DFT results

We ran DFT (r2SCAN) on a (100) slab of HoCuS<sub>2</sub> (Pnma, No. 62) (terminated by S over Ho) (remark: 4f levels left out) and found that its isotropic part of the surface stress tensor (positive for tension) is 0.3 N/m.

When a (001) slab of Sr<sub>3</sub>Sc<sub>2</sub>O<sub>6</sub> (I4/mmm, No. 139) (terminated by O over Sr) is calculated with DFT (r2SCAN), the isotropic part of the surface stress tensor (positive for tension) is 1.4 N/m.

When the (001) surface of Na2CrO4 (Cmcm) (ending in half a plane of Na over O) is calculated with DFT (r2SCAN), the isotropic part of the surface stress tensor (positive for tension) is 0.2 N/m.

When a (100) slab of CaTe<sub>2</sub>O<sub>5</sub> (P2<sub>1</sub>/c, No. 14) (terminated by O over Te) is calculated with DFT (r2SCAN), the isotropic part of the surface stress tensor (positive for tension) is 0.2 N/m.

When a (100) slab of Ho<sub>3</sub>Al<sub>2</sub> (P4<sub>2</sub>/mnm, No. 136) (terminated by half a plane of Ho over 2 Al) is calculated with DFT (r2SCAN), the isotropic part of the surface stress tensor (positive for tension) is 0.7 N/m.

When the (111) surface of vacancy-ordered double perovskite Cs2PtCl6 (Fm-3m) (ending in Cs over 3 Cl) is calculated with r2SCAN+rVV10, the isotropic part of the surface stress tensor (positive for tension) is 0.1 N/m.

We ran DFT (r2SCAN) on the (001) surface of YAu2 (I4/mmm) (ending in Au over Y) and found that its isotropic part of the surface stress tensor (positive for tension) is 1.2 N/m.

When a (10-11) slab of YAg<sub>2</sub>Zn<sub>3</sub> (P6/mmm, No. 191) (terminated by half a plane of Zn over Ag) is calculated with DFT (r2SCAN), the isotropic part of the surface stress tensor (positive for tension) is 0.5 N/m.

When the (010) surface of BaIr2Si9 (C2/c) (ending in half a plane of Si over Ba) is calculated with DFT (r2SCAN), the isotropic part of the surface stress tensor (positive for tension) is 1.6 N/m.

We ran r2SCAN+rVV10 on a (10-17) slab of GeAs<sub>2</sub>Se<sub>4</sub> (R-3m, No. 166) (terminated by Se over GeAs<sub>2</sub>Se<sub>2</sub>) and found that its isotropic part of the surface stress tensor (positive for tension) is -0.3 N/m.

When a (11-20) slab of ordered Mg<sub>0.5</sub>Zn<sub>0.5</sub>Te<sub>0.5</sub>Se<sub>0.5</sub> (R3m, No. 160) (terminated by MgZnTeSe over MgZnTeSe) is calculated with r2SCAN+rVV10, the isotropic part of the surface stress tensor (positive for tension) is 0.2 N/m.

We ran r2SCAN+rVV10 on a (100) slab of ThBi<sub>2</sub> (P4/nmm, No. 129) (terminated by ThBi<sub>2</sub> over ThBi<sub>2</sub>) and found that its isotropic part of the surface stress tensor (positive for tension) is 1.0 N/m.